First-principles data

4H-SiC, Ca(Si), 4H polytype, charge +1, spin 3/2, on the quasi-cubic site of Si, about Cs symmetry, nucleus: Si with 4 C at 1.83 to 1.89 Å, 3.85 Å from the atom with the most spin, mean of 4 alike | DD-PBE0 on HSE06 geometries (remark: a state with opposed spins is lower; the ground state is unsure; the isotropic part lacks core polarization) | isotropic part of the ²⁹Si hyperfine tensor: 6.80 MHz | axial component b of the ²⁹Si hyperfine tensor (A∥ = a + 2b): -0.22 MHz
diamond cubic Si (Fd-3m), N on Si's site next to S on Si's site, charge 0, spin 1/2, about C3v symmetry, nucleus: Si with 1 N at 1.83 Å and 3 Si at 2.36 to 2.42 Å, 4.58 Å from the atom with the most spin, mean of 3 alike | HSE (remark: the cell is far too small for this state; sensitive to the k-mesh; rough, as it's sensitive to the k-mesh; the isotropic part lacks core polarization) | isotropic part of the ²⁹Si hyperfine tensor: -5.02 MHz | axial component b of the ²⁹Si hyperfine tensor (A∥ = a + 2b): -1.09 MHz